ωB97M-V//ωB97X-D3(BJ) gives the gas-phase dissociation Al(nBu)Cl2 → AlCl2 + nBu (remark: not checked against measurements) a bond dissociation energy at 0 K of 3.53 eV.

HSE06-D3(BJ)//r²SCAN+rVV10 predicts that the reaction BH3(g) → BH2* + H* (dissociative adsorption) at the two atoms of one dimer (bare Ge and bare Ge) on otherwise Cl-passivated Ge(001)-2×1 surface (2.56 nm² cell) (remark: not checked against measurements; other bonds change too) has a reaction energy (from the separated reactants to the product) of -1.70 eV.

ωB97X-D3(BJ) gives gaseous Zn(CH2tBu)Cl (name: chloro(neopentyl)zinc) a Zn-C distance (center to ligand) of 1.939 Å, a Zn-Cl distance of 2.110 Å and a C-Zn-Cl angle of 179 degrees.

r²SCAN+rVV10 gives the etch step (*O)3Si(CH3) + HCl(g) → (*O)3SiCl + CH4(g) (HCl replacing CH3) on α-cristobalite SiO2(101) with 4.9 Si-CH3 per nm² (1.63 nm² cell) a zero-point correction to the activation barrier (from the adsorbed state) of 0.01 eV, a zero-point correction to the transition-state energy (relative to the separated reactants) of 0.06 eV, a zero-point correction to the adsorption energy before reaction of 0.05 eV and a zero-point correction to the reaction energy (from the separated reactants to the separated products) of 0.07 eV.

RPBE//r²SCAN+rVV10 gives the etch step (*Si)Ge(OH)3 → *Si(OH) + Ge(OH)2(g) (Ge(OH)2 leaving) on mono-H-terminated Si(111), one H per top-layer Si (1.15 nm² cell) (remark: r2SCAN+rVV10 missed its lab check on barriers) an activation barrier of 1.01 eV and a reverse barrier (from the adsorbed products) of 1.24 eV.

harmonic transition-state theory on r²SCAN+rVV10//rev-vdW-DF2 gives the surface step CH$_3$CH$_2$OH* + F* → CH$_3$CH$_2$O* + HF* on the (110) face of tungsten (remark: the same calculation in rev-vdW-DF2 missed its lab check on barriers; a lower minimum lies just before the saddle) a log10 of the forward rate constant in s⁻¹ (200 °C, per site at unit coverages) of 9.4, a log10 of the forward rate constant in s⁻¹ (300 °C, per site at unit coverages) of 10.0 and a log10 of the forward rate constant in s⁻¹ (400 °C, per site at unit coverages) of 10.5.

HSE06 + Boltzmann transport with a constant mean free path predicts that HfCuSi$_2$ (#129) (r2SCAN structure) (remark: the same calculation in r2SCAN missed its lab check) has an ordinary weak-field Hall coefficient at 295 K (negative if electron-like) (field along a) of 6.63 ×10⁻¹⁰ m³/C, an ordinary weak-field Hall coefficient at 295 K (negative if electron-like) (field along c) of 1.98 ×10⁻¹⁰ m³/C and an ordinary weak-field Hall coefficient at 295 K (negative if electron-like) (averaged over directions) of 5.08 ×10⁻¹⁰ m³/C.

r²SCAN with semicore states gives an O atom (bonded to 1 Ga and 3 Zn at 1.84 to 2.13 Å) in amorphous In-Ga-Zn oxide (In:Ga:Zn = 1:3:6) (defect-free, quenched sample 1) (remark: such values missed their lab check; a learned potential made the glass) a quadrupole coupling C_Q of ¹⁷O of 2.67 MHz.

ωB97M-V//ωB97X-D3(BJ) predicts that H atom loss from gaseous SnHI$_2$ to form SnI$_2$ (remark: not checked against measurements) has a bond dissociation energy at 0 K of 1.25 eV.

r²SCAN+rVV10 predicts that a parallel bilayer of WS2 on MoS2 with its upper layer shifted 1/6 of the cell's long diagonal from AbA AbA stacking (sites lettered from the bottom, anions in capitals, strained to a common lattice, AbA BcB is at 1/3) (remark: not checked against measurements) has an energy relative to AbA BcB stacking of 41.82 meV per unit cell, an interlayer spacing between the facing atomic planes of 3.466 Å and an electrostatic potential step (vacuum above minus below) of 11.1 mV.

RPBE//rev-vdW-DF2 predicts that CH$_2$NH(a) → CH$_2$(a) + NH(a), Al$_3$Sc(111), Al/Sc termination (remark: not checked against measurements) has a reaction energy (each species adsorbed separately) of -1.01 eV.

scalar-relativistic MP2 predicts that an isolated pair of neutral As and Tc atoms (lowest electronic state found, relative to the separate atoms) (remark: not checked against measurements; less sure, as one determinant describes the pair poorly) has an interaction energy (1.2 Å apart) of 64.08 eV.

r²SCAN+rVV10 predicts that the reaction N-H* + SiMe2Cl2 → N-SiMe2Cl* + HCl (SiMe2Cl2 = dichlorodimethylsilane) on amorphous Si$_3$N$_4$ with surface densities of 4.3 NH$_2$ and 4.3 NH per nm² (1.16 nm² cell) (remark: its edge-sharing tetrahedra may be unusually reactive; one patch of a glass that a learned potential made; other bonds change too; the slab has a lower form) has a length of the new Si-N bond in the product of 1.68 Å.

scalar-relativistic Hartree-Fock gives the Ni + Ni system (two neutral atoms in free space) (lowest electronic state found, spin-unrestricted) (remark: unlike r2SCAN's) a net number of unpaired spins (0.3 Å apart) of 2, a net number of unpaired spins (0.45 Å apart) of 2, a net number of unpaired spins (0.9 Å apart) of 6, a net number of unpaired spins (1.2 Å apart) of 4, a net number of unpaired spins (1.3 Å apart) of 4 and a net number of unpaired spins (1.4 Å apart) of 4.

HSE06 gives Ti-doped wurtzite Zn$_{0.67}$Mg$_{0.33}$O with Ti on 2.08% of cation sites and charge-compensating vacancies on 2.08% of cation sites (stress-free, one quasi-random Zn30Mg16TiO48 cell, single domain) (remark: not checked against measurements) a piezoelectric constant e33 of 1.27 C/m², a piezoelectric constant e31 of -0.53 C/m², a piezoelectric constant e15 of -0.38 C/m² and a piezoelectric constant e31,f of a clamped film of -1.21 C/m².

r²SCAN + harmonic transition-state theory predicts that a Si dangling bond (backed by two Si and one O) near the interface of SiO2 on Si0.75Ge0.25(001) strained to Si (0.7 Å into the Si0.75Ge0.25 from interface 2, total charge -1, reaction: Si-H + H in a bond of the channel → bare Si + H2) (remark: one path at one site in one model; the bonds that change differ from those named; only H's modes are counted; no tunnelling; the same calculation in HSE06 missed its lab check) has a kinetic isotope effect on the forward rate, hydrogen over deuterium (at 125 °C) of 3.0 and a kinetic isotope effect on the forward rate, hydrogen over deuterium (at 400 °C) of 2.0.

r²SCAN+rVV10 with PBEsol's Born charges and ε∞ predicts that rutile-phase TiO$_2$ doped substitutionally with 1 Al in place of Ti and interstitially with 1 H per 8 formula units (lowest arrangement found, stress-free, space group P1, the ideal rutile cell's axes a ≤ b, single domain at 0 K and fixed strain) (remark: this method missed its lab check; undoped rutile TiO2 comes out much too soft) has a permittivity between fields of ±1 MV/cm (along c) of 118, a polarization induced by 1 MV/cm (along c, in the stiffer sense) of 10.21 μC/cm², an energy density stored at 1 MV/cm (along c, in the stiffer sense) of 4.89 J/cm³, a polarization induced by 1 MV/cm (along c, in the softer sense) of 10.56 μC/cm² and an energy density stored at 1 MV/cm (along c, in the softer sense) of 5.13 J/cm³.

r2SCAN predicts that a Ga atom (bonded to 4 O; 3.43 Å from the defect) at an O vacancy holding one H (charge +1; as H on metal; the missing O was bonded to 1 In, 1 Ga and 1 Zn; nearest metals Zn at 1.8 Å, In at 2.0 Å, Ga at 2.8 Å, Zn at 3.0 Å and Zn at 3.3 Å) in underdense amorphous InGaZnO$_4$ of density 5.24 g/cm³ (remark: such values missed their lab check; a learned potential made the glass; the structure isn't a minimum in HSE06) has a quadrupole coupling C_Q of ⁷¹Ga of -16.8 MHz and a field-gradient asymmetry η of 0.29.

PBE0-D3(BJ) on r²SCAN+rVV10 geometries gives the reaction Si-C + HF → Si-F + H-C of one molecule with one Si-C bond in H-free amorphous silicon oxycarbide with 9 at.% C (Si$_{42}$C$_{10}$O$_{64}$ model) (at one 1.89 Å bond picked as typical, with the attacked Si bonded to 3 O and 1 C, and the leaving C to 4 Si at angles of 107°, 114° and 117° to the bond) (remark: barely checked against measurements; the glass is a bond-switching model; probably about 0.2 eV too low, to judge by coupled cluster on molecules) a transition-state energy (relative to the free gas and the empty glass) of 2.13 eV and an activation barrier (from the molecule's lowest state beside the bond) of 2.38 eV.

DLPNO-CCSD(T)/CBS//B3LYP-D4 plus ωB97M-V/SMD solvation predicts that the reaction H$_2$O$_2$ + Si(GeH$_3$)$_2$(OSiH$_3$)$_2$ → H$_2$O + Si(GeH$_3$)(OGeH$_3$)(OSiH$_3$)$_2$ in aqueous solution (undissociated molecules at 1 mol/L in pure water, no explicit solvent) (remark: checked against only a few measurements) has a Gibbs energy of reaction at 25 °C of -478.1 kJ/mol.

r²SCAN-D4//ωB97X-D3(BJ) gives the gas-phase ion-pair formation e⁻ + ZnMe(dmae) → ZnMe⁻ + dmae⁺ (rearranged) + e⁻ (dmae: 2-dimethylaminoethoxo) (remark: not checked against measurements) a thermochemical threshold energy at 0 K of 8.35 eV.

scalar-relativistic PBE0 predicts that the In + In system (two neutral atoms in free space) (lowest electronic state found, relative to the separate atoms) (remark: not checked against measurements) has an interaction energy (0.8 Å apart) of 671.9 eV, an interaction energy (0.9 Å apart) of 424.0 eV, an interaction energy (1 Å apart) of 276.0 eV, an interaction energy (1.1 Å apart) of 181.6 eV, an interaction energy (1.2 Å apart) of 117.2 eV and an interaction energy (1.3 Å apart) of 75.53 eV.

HISS + transition-state theory with a kT/h prefactor predicts that oxygen vacancy near the a-HfO$_2$/a-InGaZn$_4$O$_7$ interface (2.7 Å into the amorphous InGaZn4O7 from interface 1, total charge +1, reaction: H in the O vacancy → the vacancy + H on a nearby anion) (remark: one path at one site in one model; the reactants have a lower arrangement; not checked against measurements) has a log10 of the zero-point-corrected forward rate per second (at 125 °C) of -5.0 and a log10 of the zero-point-corrected forward rate per second (at 400 °C) of 2.6.

HSE06 on r²SCAN geometries predicts that an H atom (of a hydroxyl; nearest O at 0.974 and 2.28 Å; its O has Zn at 2.13 Å (which has 4 O), In at 2.24 Å (5 O), In at 2.31 Å (5 O)) at interstitial H (charge -1; as a hydroxyl; nearest metals Zn at 2.6 Å, In at 2.6 Å, In at 2.7 Å, Ga at 3.0 Å and Ga at 3.1 Å) in amorphous In-Ga-Zn-O (In:Ga:Zn = 1:3:2) (remark: such values missed their lab check, which had only other elements; a learned potential made the glass; metals trap two of the electrons, and in HSE06 such forms are almost never as stable as charge +1) has a quadrupole coupling C_Q of ²H of 0.278 MHz and a field-gradient asymmetry η of 0.02.

ωB97M-V//ωB97X-D3(BJ) gives the gas-phase dissociation InMe2(dmp)⁺ → InMe(dmp) + CH3⁺ (dmp: 3-dimethylaminopropyl) (remark: not checked against measurements) a dissociation energy at 0 K of 5.55 eV.

ωB97X-D3(BJ) gives the product adduct of the vapor-phase abstraction step AlH(CH$_3$)$_2$ + NH$_2$ → AlH(CH$_2$)(CH$_3$) + NH$_3$ (doublet) an entropy at 298 K and 1 bar relative to the separated reactants of -136.0 J/(mol K), a Al-N distance (additional bond between the two reactants) of 2.08 Å, a Al-N Mayer bond order (additional bond between the two reactants) of 0.47, a total Hirshfeld charge on the first reactant's atoms of -0.15 e and a net spin population on the first reactant's atoms of 0.98.

r²SCAN-D4/SMD//B3LYP-D4 gives the aqueous cleavage of the Si-N bond of SiF3-N(SiH3)2 (a cluster model of silicon nitride) by HF with H3PO4 (3 further explicit waters, etchant at 1 mol/L, its parts already together, associative path) (remark: this method missed its lab check; ωB97M-V's Si-N barriers are far below those from measured etch rates) a Gibbs energy barrier at 25 °C (largest rise from the reactants or any minimum reached first, even off the path) of 46.8 kJ/mol and a log10 of the Eyring rate per bond in s⁻¹ (25 °C, 1 mol/L of preassociated etchant) of 4.6.

r2SCAN gives Ni$_{i}$ in 4H-carborundum (in its lowest form at each charge) (remark: not checked against measurements) a transition level above valence band (+1/0) of 0.24 eV, a pressure coefficient of the transition level's height above the valence band (+1/0) of -4 meV/GPa and a pressure coefficient of the transition level's depth below the conduction band (+1/0) of 6 meV/GPa.

DD-PBE0 predicts that oxygen vacancy in amorphous Ga–Zn–O (Ga:Zn = 1:1) (162-atom sample no. 7, Fermi level at the conduction band minimum, against ½O2) (remark: a learned potential made the glass; not checked against measurements) has a formation energy at the most stable site (charge +2) of 4.36 eV and a formation energy at the most stable site (charge 0) of 3.16 eV.

optB88-vdW//rev-vdW-DF2 predicts that the surface reaction CH$_2$NH* → CHNH* + H* on the Si-terminated IrSi(011) surface (axes b < a < c) (remark: the same calculation in rev-vdW-DF2 missed its lab check) has an activation barrier from the adsorbed reactant of 0.48 eV and an energy of the transition state relative to the gas-phase reactant of -1.15 eV.

PBEsol predicts that wz-ZnO with a cation-site Mg concentration of 66.7% ((0001) film at 0% biaxial strain, one quasi-random Mg32Zn16O48 cell, uniform polarization reversal through the layered hexagonal structure) (remark: not checked against measurements) has a switching barrier of 136.1 meV per formula unit and an energy of the reversed state relative to the start, with the dopants left in place of -0.3 meV per formula unit.

binary-encounter-Bethe (BEB) theory on Hartree-Fock orbitals with an ωB97M-V threshold predicts that gaseous RuI3 (name: ruthenium triiodide) (remark: not checked against measurements; Hartree-Fock's electronic state may differ from DFT's) has a total electron-impact ionization cross section at 10 eV of 0.199 Å², a total electron-impact ionization cross section at 12 eV of 1.73 Å², a total electron-impact ionization cross section at 15 eV of 5.37 Å², a total electron-impact ionization cross section at 20 eV of 10.2 Å², a total electron-impact ionization cross section at 30 eV of 15.7 Å² and a total electron-impact ionization cross section at 50 eV of 18.9 Å².